Simulation summary

optB86b-vdW on r2SCAN geometries gives Sn incorporated on the Ti sublattice in tetragonal CNTi₂ (I4₁/amd) (chemically ordered alloy) (remark: not checked against measurements) a solution energy of Sn relative to bulk Sn and bulk Ti of 6.53 eV.

DFT-r2SCAN gives Na incorporated on the Si sublattice in cubic Ni₃Si (Pm3̄m) (remark: not checked against measurements) a solution energy of Na relative to bulk Na and bulk Si of 4.02 eV.